Compound	System	Functional	Remark	Core-level O 1s binding-energy shift (relative to the mean line 3 to 5.5 Å from the metal in the monoclinic HfO2(010)) [eV]
monoclinic HfO2(010) between Mo(110) electrodes	O atom (bonded to 2 Hf at 2.09 to 2.72 Å and 3 Mo at 2.12 to 2.16 Å; 1.4 Å outside the electrode's outer plane) in a stack	r²SCAN ΔSCF	atoms' shifts narrowly missed their lab check; one small model of the interface; the shift's zero is unsure by a few tenths of an eV	0.02